First-principles data

rev-vdW-DF2//r2SCAN+rVV10 run on SOCl₂ adsorbed on α-cristobalite SiO₂(101) with 2.4 × 10¹⁴ OSiMe3 and 2.4 × 10¹⁴ OH per cm², coverage 0.61 per nm², reacted: CH3SOCl2 (with CH3 from the surface, on Si) (remark: not checked against measurements; one of several forms of this termination; other products may be lower) finished: ΔE_ads, reactive, from the gas phase (exothermic < 0) = -0.68 eV
HSE06 on r2SCAN geometries run on amorphous In-Ga-O with In:Ga = 3:1, O atom (bonded to 2 In and 1 Ga at 1.85 to 2.26 Å), quenched sample no. 3, free of defects (remark: such values missed their lab check; a learned potential made the glass) finished: nuclear quadrupole coupling constant C_Q of ¹⁷O = -3.10 MHz
rev-vdW-DF2 run on adlayer of CH₃CH(CH₃)O on the Al-terminated (110) surface of Al₃Ti, slab cell with a surface area of 1.4 nm² (remark: the surface itself rearranges; at best metastable in rev-vdW-DF2; may be far too high, as forms that rebuild the surface were set aside) finished: surface work function at 7.1 adsorbates/nm² = 2.85 eV, mean atoms-in-molecules (Bader) net charge per adsorbate at 7.1 per square nanometre = -0.94 e
r2SCAN on r2SCAN+rVV10 geometries run on scandium substituting for aluminum at the 180-degree domain wall on (213̄0) in wurtzite AlN, kinked IDB*, kink spacing 2½ cells, migrating by kink motion, charge state 0, one defect per 82 Å² of wall (remark: not checked against measurements) finished: energy of attraction between the defect and the domain wall (negative if they repel) = 0.068 eV, defect energy offset between the two domains, magnitude = 0.000 eV
r2SCAN+rVV10//rev-vdW-DF2 run on the reaction RuOF4* + BH2* → RuOF3* + BH2F* on Ru(0001) (remark: this method puts whole depositions too far uphill; a bond is so stretched that an adsorbate may be little more than its pieces) finished: energy change of the surface reaction, each species adsorbed on its own = -1.31 eV
ωB97M-V//ωB97X-D3(BJ) run on gaseous ZrCl4(thf), name: tetrachloro(tetrahydrofuran)zirconium finished: cation relaxation energy (E_relaxed − E_neutral geometry) = -1.19 eV, energy change on structural relaxation of the anion after vertical electron attachment = -0.47 eV
r2SCAN+rVV10 run on interstitial selenium embedded within a suspended 2H-phase WSe₂ monolayer subjected to 4% equibiaxial tension (remark: the same atoms are lower as another defect; such values missed their lab check) finished: charge-state transition level (+/0) referenced to the VBM = 0.38 eV, donor ionization energy (+/0) = 0.73 eV, (+1/0) transition level referenced to vacuum = -5.02 eV, acceptor ionization energy (0/-) = 1.24 eV, charge-state transition level (0/-) under the CBM = -0.12 eV, (0/-1) transition level referenced to vacuum = -4.16 eV
HSE06 on r2SCAN+rVV10 geometries run on wurtzite AlN with Sc on 33.3% of the cation sites, (0001) film at +1% biaxial strain, one quasi-random Al32Sc16N48 cell, uniform polarization reversal through the layered hexagonal structure finished: computed band gap Eg (at the transition state) = 2.50 eV